As$_5$Ga$_5$InP in Pm, #6, neutral interstitial F (F$_{i}$), pure-element reservoirs, 24-atom supercell; SevenNet-0 (machine-learned potential); defect formation enthalpy ΔH$_f$ -1.88 eV
PdSi$_2$Ti$_2$ in P4/mbm, #127, neutral antisite Pd on the Ti sublattice (Pd$_{Ti}$), pure-element reservoirs, 30-atom supercell; DFT (r2SCAN); defect formation enthalpy ΔH$_f$ 1.23 eV
Ga$_9$ScY$_2$ in P4/mmm, #123, neutral Y interstitial (Y$_{i}$), pure-element reservoirs, 24-atom supercell; DFT (r2SCAN) (remark: doubtful); defect formation enthalpy ΔH$_f$ 1.44 eV
C$_2$SiZr in P3m1, #156, neutral Si vacancy defect (v$_{Si}$), pure-element reservoirs, 36-atom supercell; PET-OMat-S (machine-learned potential); defect formation enthalpy ΔH$_f$ 5.65 eV
MnSn$_2$Zr$_6$ in P$\bar{6}$2m, #189, neutral Zr vacancy defect (v$_{Zr}$) (13-fold site), pure-element reservoirs, 27-atom supercell; DFT (r2SCAN); defect formation enthalpy ΔH$_f$ 2.51 eV
Ge$_4$PdRh$_3$Sr$_2$ in P$\bar{4}$m2, #115, neutral Ge vacancy defect (v$_{Ge}$) (site 2 of 3), pure-element reservoirs, 30-atom supercell; DFT (r2SCAN); defect formation enthalpy ΔH$_f$ 1.52 eV
Al$_3$Ti$_4$ in Cmmm, #65, neutral Ti vacancy defect (v$_{Ti}$) (15-fold site), 28-site supercell, μ_Al at the Al-rich limit; MS1 (remark: doubtful: it includes the strain energy of another functional's geometry); defect formation enthalpy ΔH$_f$ 3.03 eV
InMg$_3$Rh$_3$ in R$\bar{3}$m, #166, neutral antisite In on the Mg sublattice (In$_{Mg}$), pure-element reservoirs, 28-atom supercell; hybrid DFT (HSE06) (remark: doubtful: it includes the strain energy of another functional's geometry); defect formation enthalpy ΔH$_f$ -0.33 eV
CHf$_3$N$_5$Zr$_3$ in Pmm2, #25, neutral N vacancy defect (v$_{N}$) (site 4 of 5), pure-element reservoirs, 24-atom supercell; optB88-vdW (remark: doubtful: it includes the strain energy of another functional's geometry); defect formation enthalpy ΔH$_f$ 3.99 eV
Mg2TiIn3S8 in R-3m, neutral S vacancy (next to 3 In and 1 Mg), 28-atom cell, from the pure elements; vdW-DF2 (remark: doubtful: it includes the strain energy of another functional's geometry); defect formation enthalpy ΔH$_f$ 2.02 eV
Ca3Ir2Si4 in C2/m, neutral Ir interstitial, 27-atom cell, from the pure elements; DFT-PBEsol; defect formation enthalpy ΔH$_f$ 0.95 eV
CaPt$_7$Si$_2$Sr$_2$ in C2/m, #12, neutral Sr vacancy defect (v$_{Sr}$), pure-element reservoirs, 36-atom supercell; hybrid DFT (HSE06) (remark: doubtful: it includes the strain energy of another functional's geometry); defect formation enthalpy ΔH$_f$ 2.52 eV
Ir$_5$Ti$_6$W in Cmmm, #65, neutral Ir vacancy defect (v$_{Ir}$) (site 1 of 3), pure-element reservoirs, 36-atom supercell; DFT (r2SCAN); defect formation enthalpy ΔH$_f$ 2.08 eV
CSb$_2$Ti$_6$ in P$\bar{6}$2m, #189, neutral Sb interstitial (Sb$_{i}$), pure-element reservoirs, 27-atom supercell; DFT (r2SCAN); defect formation enthalpy ΔH$_f$ 1.07 eV
ScCo2 in Fd-3m, neutral Co vacancy, 24-atom cell, Sc-rich; MACE-MPA-0 (machine-learned potential); defect formation enthalpy ΔH$_f$ 1.47 eV
Ag3Al5 in P2/m, neutral Ag-on-Al antisite (next to 3 Ag and 9 Al), 32-atom cell, Ag-rich; r²SCAN+SOC (remark: doubtful: it includes the strain energy of another functional's geometry); defect formation enthalpy ΔH$_f$ 0.12 eV
GeSi$_7$ in Pmn2$_1$, #31, neutral antisite Si on the Ge sublattice (Si$_{Ge}$), 32-site supercell, μ_Si at the Si-rich limit; vdW-DF2 (remark: doubtful: it includes the strain energy of another functional's geometry); defect formation enthalpy ΔH$_f$ 0.17 eV
HfTi3VN5 in Cm, neutral Ti vacancy (site 3 of 3), 30-atom cell, from the pure elements; PET-OMat-S (machine-learned potential); defect formation enthalpy ΔH$_f$ 2.92 eV
infinite-layer BaCuO$_2$, neutral Ba vacancy defect (v$_{Ba}$), pure-element reservoirs, 32-atom supercell; r²SCAN+D4; defect formation enthalpy ΔH$_f$ 8.01 eV
Ir$_6$MoRh in P$\bar{6}$m2, #187, neutral antisite Rh on the Ir sublattice (Rh$_{Ir}$) (site 2 of 2), pure-element reservoirs, 24-atom supercell; DFT-PBEsol; defect formation enthalpy ΔH$_f$ -0.02 eV
Co4GaAl3 in Pmmm, neutral Co vacancy (next to 4 Al and 4 Ga), 32-atom cell, from the pure elements; DFT (r2SCAN); defect formation enthalpy ΔH$_f$ 0.56 eV
AlCu$_2$Ti$_3$ in P4/mmm, #123, neutral antisite Ti on the Al sublattice (Ti$_{Al}$), pure-element reservoirs, 24-atom supercell; DFT (r2SCAN); defect formation enthalpy ΔH$_f$ 1.01 eV
Ni$_6$PdV in P4/mmm, #123, neutral Pd vacancy defect (Va$_{Pd}$), pure-element reservoirs, 32-atom supercell; DFT-PBEsol; defect formation enthalpy ΔH$_f$ 1.54 eV
Zr3AlO in Cmcm, neutral Al vacancy, 30-atom cell, from the pure elements; DFT (r2SCAN); defect formation enthalpy ΔH$_f$ 2.86 eV